Simulation summary

low-density amorphous structure of InGaZnO4 at 5.53 grams per cubic centimetre, O atom (bonded to 2 In and 1 Zn; 3.04 Å from the defect) (the higher in shift of 2 such) at an O vacancy holding one H (charge +1; as H on metal; the missing O was bonded to 3 In and 1 Zn; nearest metals In at 1.8 Å, In at 2.5 Å, In at 2.8 Å, In at 2.9 Å and Zn at 3.0 Å) / r²SCAN (remark: not checked against measurements; a learned potential made the glass; without the cell's charged background, about 0.2 eV higher per unit of positive charge; with the core hole its sign may differ) / O 1s binding energy shift without final-state effects, relative to the O average in the defect-free film 0.23 eV / ΔE_B(O 1s, initial state) with respect to the same site in the defect-free cell 0.42 eV